Computed values

two-layer heterojunction with Bi2Se3 above and polar α-In2Se3 below, 1×1 on 1×1 cells, the polar layer strained to fit, the polar layer's dipole towards Bi2Se3, which lies on its fourfold side by HSE06-D3(BJ) on r²SCAN+rVV10 geometries (remark: not checked against measurements) => electrostatic potential step (vacuum above minus below) 1.342 V